DFT results

h-BN in P63/mmc, N on B's site, at the measured lattice, charge +1, spin 1/2, about D3h symmetry, nucleus: B with 3 N at 1.44 to 1.46 Å, 4.35 Å from the atom with the most spin, mean of 3 alike by DD-PBE0 on HSE06 geometries => isotropic hyperfine parameter a for ¹¹B -1.02 MHz, A_dip(¹¹B) (A∥ = A_iso + 2A_dip) 0.33 MHz, boron-11 quadrupole coupling constant (QCC) 3.72 MHz, Voronoi atomic spin population ρ 0.002 electrons